DFT results

Compound  Symmetry  Case  Functional  Result
ErIrSn(10-10) slab  #189  terminated by Er over Ir  r²SCAN  outward relaxation of surface Er atoms relative to the slab center -0.20 angstrom
Ba6Sn2NF(110) slab  #225  terminated by 2 Ba over Ba2Sn2NF  r2SCAN+rVV10  outward relaxation of surface Ba atoms relative to the slab center -0.17 angstrom
β-Ge3N4(11-20) slab  -  terminated by half a plane of N over Ge  r²SCAN  outward relaxation of surface N atoms relative to the slab center -0.10 angstrom
BaCu5AgP2(001) slab  #123  terminated by half a plane of Ba over P  r²SCAN  outward relaxation of surface Ba atoms relative to the slab center -0.56 angstrom
RbCuCl3(110) slab  #15  terminated by RbCl over Rb  r²SCAN  outward relaxation of surface Rb atoms relative to the slab center -0.26 angstrom; outward relaxation of surface Cl atoms relative to the slab center 0.01 angstrom
AlB2(10-10) slab  #191  terminated by half a plane of Al over B  r²SCAN  outward relaxation of surface Al atoms relative to the slab center -0.11 angstrom
Sm3MnAlS7(11-20) slab  #173  terminated by half a plane of S over S (out of SmS2), Sm, SmS (out of SmS2), half a plane of S and Sm  r²SCAN  outward relaxation of surface S atoms relative to the slab center -0.23 angstrom
CaAl2Ge2O8(10-10) slab  #147  terminated by half a plane of CaO2 over AlGeO  r²SCAN  outward relaxation of surface Ca atoms relative to the slab center -0.29 angstrom
β-PbO(201) slab  -  terminated by Pb over half a plane of O and Pb  r2SCAN+rVV10  outward relaxation of surface Pb atoms relative to the slab center -0.12 angstrom
CaZn2Ge2(112) slab  #139  terminated by Ge over CaZn2  r²SCAN  outward relaxation of surface Ge atoms relative to the slab center 0.03 angstrom
TiIrP  Pnma  (210) surface, ending in P over Ti  r²SCAN  outward relaxation of surface P atoms relative to the slab center 0.01 angstrom
CeN  Fm-3m  (110) surface, ending in half a plane of CeN over CeN  r²SCAN  outward relaxation of surface Ce atoms relative to the slab center -0.14 angstrom; outward relaxation of surface N atoms relative to the slab center -0.38 angstrom
LaTa3O9(100) slab  #62  terminated by Ta2O3 over O  r²SCAN  outward relaxation of surface Ta atoms relative to the slab center -0.36 angstrom
LaIrIn2  Cmcm  (100) surface, ending in LaIrIn2 over LaIrIn2  r²SCAN  outward relaxation of surface La atoms relative to the slab center -0.05 angstrom; outward relaxation of surface Ir atoms relative to the slab center -0.21 angstrom; outward relaxation of surface In atoms relative to the slab center 0.09 angstrom
ZnPtSbO6  P-31c  (10-12) surface, ending in 2 O over 2 O and PtSb  r²SCAN  outward relaxation of surface O atoms relative to the slab center 0.02 angstrom
NiPtSe4  P2/m  (100) surface, ending in Se over Se and NiPt  r2SCAN+rVV10  outward relaxation of surface Se atoms relative to the slab center -0.01 angstrom
C4H6DyFO6(001) slab  #12  terminated by half a plane of F over 2 H  r2SCAN+rVV10  outward relaxation of surface F atoms relative to the slab center 0.06 angstrom
TiO(SO4)  #62  (101) slab, terminated by O over 2 O and S  r²SCAN  outward relaxation of surface O atoms relative to the slab center 0.04 angstrom
C15 SrRh2(111) slab  -  terminated by half a plane of Rh over Sr  r²SCAN  outward relaxation of surface Rh atoms relative to the slab center -0.35 angstrom
Hg(OH)F(100) slab  #19  terminated by H over O, F and 2 Hg  r²SCAN  outward relaxation of surface H atoms relative to the slab center -0.59 angstrom
SrP2(010) slab  #14  terminated by half a plane of Sr over P  r²SCAN  outward relaxation of surface Sr atoms relative to the slab center -0.49 angstrom
InGaO3(0001) slab  #148  terminated by Ga over 3 O  r²SCAN  outward relaxation of surface Ga atoms relative to the slab center -0.78 angstrom
Ti3NbN4  Pm-3m  (110) surface, ending in half a plane of Ti2N2 over TiNbN2  r²SCAN  outward relaxation of surface Ti atoms relative to the slab center -0.27 angstrom; outward relaxation of surface N atoms relative to the slab center -0.04 angstrom
SrSnO2(001) slab  #59  terminated by Sn over 2 O  r2SCAN+rVV10  outward relaxation of surface Sn atoms relative to the slab center 0.02 angstrom